Compound, Symmetry, Case, Functional, Remark, Result
Sc₂BAlN₄, "P3m1, #156", -, SevenNet-l3i5 (machine-learned potential), -, atomic volume 11.5 Å^3/atom
In₂Al₂N₃Sb, "Pm, #6", -, r2SCAN-L, -, atomic volume 16.7 Å^3/atom
Cu₂Co₂PtNi, "P4/mmm, #123", -1% (001) biaxial strain, EAM (force field), -, lowest zone-center optical phonon frequency (negative if imaginary) 75.21 cm^-1
KHgF, P4/nmm, -, HSE06, doubtful: it relaxed to a cell whose proportions differ from the given one's by over 8%, calculated lowest direct bandgap 2.605 eV